Calculated properties

With DFT (r2SCAN), we obtain for monoclinic AgGeTaO<sub>5</sub> (space group C2/c) (remark: has imaginary modes) a wavenumber of the most imaginary phonon mode of -16 cm-1 and a max. phonon frequency of 948 cm-1.
Calculations on rhombohedral NaNbN<sub>2</sub> (space group R-3m) with HSE06 + SOC yield an undoped thermopower at 900 K with ∇T along a of 343 uV/K and a S<sub>c</sub> (undoped, 900 K) of -792 uV/K.